DFT results

With LDA, we obtain for In in Rh at 300 °C a binding energy of a vacancy to the solute of 0.252 eV, an exchange barrier of 0.837 eV, a relaxation volume of the impurity atom of 4.91 Å3 and a decimal logarithm of the solute diffusion coefficient in square centimetres per second of -33.31.